Q: What does B2GP-PLYP-D3(BJ)//ωB97X-D3(BJ) give for the gas-phase ion-pair formation e⁻ + Fe(dmbd)(CO)2 → Fe(CO)2⁻ + dmbd⁺ + e⁻ (dmbd: 2,3-dimethylbutadiene) (remark: not checked against measurements; a ground state's spin is unsure; spin-contaminated)?
A: The 0 K thermochemical threshold energy is 9.83 eV.

Q: What does r²SCAN give for Fe on Ti's site in anatase TiO2 (I41/amd)?
A: The no. of unpaired electrons for defect charge +1 is 3, the no. of unpaired electrons for defect charge 0 is 4, the no. of unpaired electrons for defect charge -1 is 5, the no. of unpaired electrons for defect charge -2 is 4, the Fe site-projected magnetic moment inside the PAW augmentation sphere, defect charge +1 is 2.51 μB and the Fe site-projected magnetic moment inside the PAW augmentation sphere, defect charge 0 is 3.34 μB.

Task: estimate the LDA result for P21/c Hf0.5Zr0.5O2 co-doped with 6.25% Gd on the cation sublattice and 3.12% F on the anion sublattice (fully relaxed Hf15Zr15Gd2O62F2 supercell, one special quasi-random structure) (remark: not checked against measurements).
Answer: average high-frequency dielectric constant ε∞ 5.03

Task: estimate the LAK result for B33 ZrPd (at the r2SCAN equilibrium geometry, lattice constants ordered a < c < b) (remark: the lattice has imaginary phonons at 295 K in one or more functionals).
Answer: product of bulk resistivity and electron mean free path for current along a, with constant mean free path 14.9 ×10⁻¹⁶ Ω m², ρλ along the b axis at constant λ 18.4 ×10⁻¹⁶ Ω m², resistivity–mean free path product for transport along c, constant-λ approximation 21.7 ×10⁻¹⁶ Ω m² and ρλ product (constant mean free path, from the direction-averaged conductivity) 17.9 ×10⁻¹⁶ Ω m²

Task: estimate the r2SCAN+rVV10 result for one CO molecule in amorphous carbon hydrogenated to 36 at.% H (model composition C96H54) (at rest in the lowest-energy site of one cell, centered 2.67 Å from the nearest atom of the pristine glass, shortest contact O–H 2.52 Å) (remark: the glass is a bond-switching model; for the intact gas, which may also react with the glass).
Answer: molecular Bader charge -0.05 e, bond length of the molecule 1.140 Å, greatest distance moved by any atom of the glass 0.03 Å and ΔE_strain of the amorphous host 0.00 eV

Task: estimate the r2SCAN+rVV10 result for the reaction SiHCl3(g) → SiHCl2* + Cl* (dissociative adsorption) at the two atoms of one dimer (bare Si and bare Si) on otherwise H-covered Si0.75Ge0.25(001)-2×1, strained to the lattice of Si (−1.0%) (2.36 nm² cell) (remark: one random arrangement of the alloy).
Answer: TS distance between the two Si atoms that become bonded 3.08 Å, d(Cl–Si) at the TS (bond formed) 2.40 Å, d(Si–Cl) at the TS (bond cleaved) 2.17 Å and lower bound on the imaginary vibrational wavenumber of the transition state 100 1/cm

Task: estimate the PBE0-D3(BJ) result for gaseous AlMeCl2(py) (py: pyridine).
Answer: μ 8.37 D, HOMO energy level -7.62 eV, calculated HOMO-LUMO separation 5.20 eV, zero point energy 343.2 kJ mol⁻¹, S°(298 K) 450 J/(mol K) and harmonic wavenumber of the most intense infrared absorption 674 1/cm

Q: What does ωB97M-V//ωB97X-D3(BJ) give for gaseous InCl(AsH3) (name: (arsine)chloroindium) (remark: not checked against measurements)?
A: The vertical ionization potential is 8.95 eV, the adiabatic ionization energy (AIE) is 8.36 eV, the VEA is 0.31 eV, the EA_ad is 0.43 eV and the vertical detachment energy of the anion is 0.54 eV.

Task: estimate the r2SCAN+rVV10 result for the reaction TiCl3* → TiCl2* + Cl* (further dissociation; following TiCl4 → TiCl3* + Cl*; the grafted Ti is bonded to three Rh of the surface) on bare Rh(111) (0.99 nm² cell) (remark: r2SCAN+rVV10's magnetism here may be an artefact).
Answer: net charge of the reacting Rh atom from Bader analysis of the transition state 0.04 e, net charge of the reacting Ti atom from Bader analysis of the transition state 1.65 e and net charge of the reacting Cl atom from Bader analysis of the transition state -0.51 e

Q: What does PBEsol ΔSCF on HSE06 geometries give for an O atom (bonded to 1 Ga at 1.82 Å, 2 Zn at 2.04 to 2.09 Å and 1 In at 2.11 Å; 6.9 Å into the amorphous In3GaZn2O8 from the interface) in a stack of amorphous In3GaZn2O8 capped with amorphous HfO2 (remark: atoms' shifts narrowly missed their lab check; one small model of the interface)?
A: The core-level shift (CLS) of O 1s from its mean binding energy at interior sites of the amorphous In3GaZn2O8 is 0.27 eV, the initial-state component of the oxygen 1s chemical shift from the mean peak position inside the amorphous In3GaZn2O8 is 0.18 eV and the final-state contribution to the O 1s core-level shift relative to the mean line inside the amorphous In3GaZn2O8 is 0.09 eV.

Q: What does ωB97M-V//ωB97X-D3(BJ) give for the Cl⁻ + WCl4(NCO)⁺ ion-pair channel of gas-phase WCl5(NCO) under electron impact (remark: not checked against measurements)?
A: The 0 K thermochemical threshold energy is 6.93 eV.

Q: What does GGA-PBEsol give for Ca-substituted polar orthorhombic HfO2 with Ca on 3.12% of cation sites and 1.56% of the O sites vacant to compensate it (stress-free, one SQS (Hf31CaO63), homogeneous switching, polar layers become spacers and spacers become polar) (remark: the same calculation in r2SCAN+rVV10 missed its lab check; another path to the same state is lower; real films switch at far lower fields)?
A: The theoretical intrinsic coercivity from the steepest slope of the polarization-reversal path, forward is 17.4 MV/cm and the intrinsic coercive field from the maximum slope of the switching path, backward is 15.4 MV/cm.